Calculated properties

Crystal & Case & Theory & Remark & Result \\
\hline
single Mo adatom on the W_0.75Au_0.25 top layer of W(110) & - & transition-state theory on RPBE with r2SCAN+rVV10's prefactor & not checked against measurements; the added element's arrangement is assumed & site-to-site jump frequency per path along the easiest direction at 25 °C 2.9e-17 s⁻¹; site-to-site jump frequency per path along the easiest direction at 100 °C 2.3e-11 s⁻¹; site-to-site jump frequency per path along the easiest direction at 250 °C 0.00012 s⁻¹; site-to-site jump frequency per path along the easiest direction at 400 °C 0.60 s⁻¹ \\
gas-phase reaction TaF4(OiPr) → TaF4 + OiPr & - & a collision-limit estimate on CCSD(T)//PBE0-D3(BJ) & not checked against measurements & maximum possible log10 k∞ at 200 °C, k∞ in s⁻¹ -32.9; maximum possible log10 k∞ at 300 °C, k∞ in s⁻¹ -23.8; maximum possible log10 k∞ at 400 °C, k∞ in s⁻¹ -17.5 \\
gas-phase reaction NbF5 → NbF4 + F & - & CCSD(T)//PBE0-D3(BJ) & not checked against measurements & 298 K enthalpy of reaction 511.7 kJ/mol \\
dehydrated amorphous SiO2 surface exposing strained silicon atoms and bearing 1.4 free OH groups per square nanometer & C atom (bonded to 3 H and Si; one of 3 alike) of intact adsorbed SiMe3(OMe), coverage 0.69 per nm² & PBEsol ΔSCF on r2SCAN+rVV10 geometries & its lab check passed, but had no case like this; one small patch, and a learned potential made the glass; the surface is metastable, as it has a lower form & carbon 1s ionisation energy referred to the adsorbate-free surface's vacuum level after calibration against a single measured line 290.65 eV \\
amorphous Ga2O3 & O atom (bonded to 3 Ga; 2.75 Å from the defect) at an O vacancy holding two H (charge 0; as two H on metals; the missing O was bonded to 3 Ga; nearest metals Ga at 1.8 Å, Ga at 1.8 Å, Ga at 2.5 Å, Ga at 3.1 Å and Ga at 3.5 Å) & LAK on r2SCAN geometries & such values missed their lab check; a learned potential made the glass & oxygen-17 quadrupolar coupling C_Q 5.96 MHz \\
amorphous oxide of In and Ga in the atomic ratio 1:2 & O atom (bonded to 1 In and 2 Ga; 3.96 Å from the defect) at an O vacancy holding one H (charge -1; as H on metal; the missing O was bonded to 4 In; nearest metals In at 2.0 Å, In at 2.1 Å, In at 2.2 Å, In at 2.8 Å and Ga at 3.3 Å) & r2SCAN meta-GGA & not checked against measurements; a learned potential made the glass; metals trap two of the electrons, and in HSE06 such forms are almost never as stable as charge +1; without the cell's charged background, about 0.2 eV higher per unit of positive charge; with the core hole its sign may differ & O 1s binding energy shift in the initial-state approximation, relative to the O mean in the pristine film 0.42 eV; initial-state O 1s core-level shift (CLS) from the same atom's binding energy in the pristine structure -0.07 eV \\
gaseous Rh(hfac)(C2H4) & name: (ethylene)(hexafluoroacetylacetonato)rhodium & ωB97M-V//ωB97X-D3(BJ) & - & Rh(4d) character of the hole left by vertical ionisation 88 %; Rh(5s) character of the hole left by vertical ionisation 5 %; rms radius of the hole orbital for vertical ionization 1.1 Å \\
wurtzite GaN with Zr on 18.8% of the cation sites and compensating vacancies on 6.25% of the cation sites & stress-free, one quasi-random Ga36Zr9N48 cell & r2SCAN+rVV10 & - & average QTAIM atomic charge of Ga 1.66 e; average QTAIM atomic charge of Zr 2.32 e; average QTAIM atomic charge of N -1.68 e \\